Computed values

B_C–H complex near the interface between SiO2 and the polar faces of 4H-SiC, 3.8 Å from the SiO2/4H-SiC(0001) Si-face interface (interface 1), on the 4H-SiC side
functional: HISS
remark: one site in one model; shallow levels aren't counted; the passivant doesn't stay bonded at the defect
favoured charge state with the Fermi energy at the 4H-SiC VBM: 0.00 e
equilibrium charge state at EF = EC in 4H-SiC: -2 e